First-principles data

Formula & Method & Remark & Result \\
\hline
R-3 Pd20Te7(10-11) on Pbcm CaNb2O4(010) & r²SCAN+rVV10 & this method failed a lab check: work of separation & work per unit area to separate the interface into two free surfaces 1.56 J m⁻² \\
P21/c LaVO4(010) on P-4m2 AlInP2(112) [zincblende (110)] & r²SCAN+rVV10 & - & work per unit area to separate the interface into two free surfaces 1.04 J m⁻²; shortest interatomic distance across the interface 1.83 angstrom; interface dipole potential -0.93 eV \\